RPBE on r2SCAN geometries gives vacancy-mediated Re diffusion in orthorhombic IrSi (space group No. 62) (Ir-site species + V_Ir pair, cell setting b < a < c, chemical-potential range cut off by elemental precipitation or spontaneous vacancies, stability against other compounds not imposed) (remark: the same calculation in r2SCAN missed its lab check; diffusion in real samples may be far faster) an E_a for diffusion, equilibrium c_v, Ir-rich of 4.27 eV and an E_a for diffusion, equilibrium c_v, Si-rich of 2.94 eV. PBE0-D3(BJ)//ωB97X-D3(BJ) predicts that the gas-phase dissociative electron attachment e⁻ + Zr(OMe)4(PH3) → Zr(OMe)3(PH3) + OCH3⁻ (remark: not checked against measurements) has a 0 K thermochemical threshold energy of 3.14 eV. HSE06 band edges on the r2SCAN+rVV10 line-up predicts that a metal-ferroelectric-metal stack of (001)-oriented P4mm BaTiO3 and Cr(001) electrodes at zero bias (16 cation planes thick, ending in TiO2 below and BaO above, bcc Cr strained to fit the film, abrupt single-domain model, polarized away from the top interface, reached by spontaneous reversal from the opposite polarity) (remark: this method missed its lab check; carriers spilled into the film in r2SCAN+rVV10, so barriers and fields reflect a pinned band edge, not the interface; electrons in the film probably pin an interface's barrier) has a Schottky barrier for electrons Φ_Bn (P away from the contact) of -0.10 eV, an n-type Schottky barrier with polarisation pointing towards the interface of 0.42 eV, a φ_Bp at the interface where P points from the electrode into the film of 3.44 eV and a Schottky barrier for holes Φ_Bp (P toward the contact) of 2.92 eV. ωB97X-D3(BJ) predicts that the gas-phase oxidative addition Pt(CH3)2(cod) + H2S → PtH(CH3)2(cod)(SH) (cod: 1,5-cyclooctadiene) (remark: the path may end in a higher isomer of the product) has a S(products) − S(reactants) at 298 K and 1 bar of -156.4 J/(mol K) and a zero-point vibrational energy contribution to the heat of reaction of 15.7 kJ mol⁻¹. r2SCAN gives vacancy-mediated Pd diffusion in hexagonal MoC (space group No. 187) (occupying the Mo lattice site, associated with a missing Mo atom) a Bader charge of Pd in the lowest-energy configuration of 0.24 e, a μ(Pd) in the lowest-energy state of 0 μB, a relaxation volume Ω_rel of the lowest-energy state of -0.9 Å3 and a d_min(Pd-C) in the lowest-energy configuration of 2.18 Å. HSE06 ΔSCF on r2SCAN+rVV10 geometries predicts that an N atom (in C12H30N3Ti; bonded to 2 C and Ti; one of 3 alike) of the adsorbed product of the step O-H* + Ti(NEt2)4 → O-Ti(NEt2)3* + HNEt2 on hydroxylated anatase TiO2(001), with 4.7 terminal OH per nm² (coverage 0.78 per nm²) (remark: not checked against measurements; the real surface's full reconstruction is left out; the product may have lower forms) has a core-level N 1s binding-energy shift (relative to N bonded to 2 C and Ti in gaseous Ti(NEt2)4) of 0.18 eV. harmonic transition-state theory on r2SCAN+rVV10//rev-vdW-DF2 gives the reaction MoO(acac)2(OH)* + H* → MoO(acac)2* + H2O* on Mo(111) (acac: acetylacetonate) (remark: the same calculation in rev-vdW-DF2 missed its lab check on barriers; the barrier may be far too high, as the path may not begin at the reactant's lowest pose; only an estimate, as no saddle converged) a log10 of the reverse reaction rate per site in s⁻¹ at unit coverages and 300 °C of -2.1. optB88-vdW//rev-vdW-DF2 gives the reaction Zr(N(CH3)2)4(g) + 3 Al(C2H5)3(g) → ZrAl3(s) + 4 CH3NCH2(g) + 9 C2H4(g) + 13/2 H2(g) (remark: this method missed its lab check, putting depositions too far uphill) a ΔE_el for the reaction of 12.94 eV, a reaction free energy at 200 °C with each gas at 1 bar of 1.41 eV, a reaction free energy at 300 °C with each gas at 1 bar of -0.60 eV and a reaction free energy at 400 °C with each gas at 1 bar of -2.59 eV. r2SCAN on HSE06 geometries predicts that a La–La defect pair (La_Hf–La_Hf) in hafnon (HfSiO4) (charge -1, spin 1/2, about C2h symmetry, nucleus: Hf with 8 O at 2.07 to 2.33 Å, 4.51 Å from the atom with the most spin, mean of 2 alike) has a spin density integrated over the atom's Voronoi cell of -0.003 electrons. r2SCAN+rVV10 predicts that zinc blende AlN with As on 8.33% of the anion sites (stress-free, Al48N44As4 cell) has an effective number of nearest neighbors of Al of 3.8, a mean bond length around Al of 1.915 Å, an effective number of nearest neighbors of N of 4.0, a mean bond length around N of 1.907 Å, an effective number of nearest neighbors of As of 4.0 and a mean bond length around As of 2.294 Å. HSE06 predicts that Ag in an interstitial position (Ag_i) in alpha-Al2O3 (charge 0, spin 1/2, about C3 symmetry, nucleus: Al with 3 O at 1.78 Å and 1 Ag at 2.17 Å, with the most spin) (remark: this charge is never the stable one; the isotropic part lacks core polarization) has an a_iso(²⁷Al) of 1285 MHz and a ²⁷Al anisotropic hyperfine constant b (A∥ = a + 2b) of 35.5 MHz. HSE06 predicts that O-site N near the a-HfO2/a-InGaZn4O7 interface (layer: amorphous HfO2, distance from interface 2: 1.7 Å, bonded atoms: 3 Hf) (remark: one site in one model; one charge is only metastable; includes a wider rearrangement of the stack; not converged with the cell's size; this method missed its lab check; includes rebonding) has a vertical charge transition level above the VBM of amorphous InGaZn4O7 (charge +3 → +4) of 0.16 eV, a structural relaxation energy after vertical charging, q = +3 to q = +4 of 3.03 eV and a configuration-coordinate difference ΔQ between the +4 and +3 charge states of 22.8 amu^½ Å.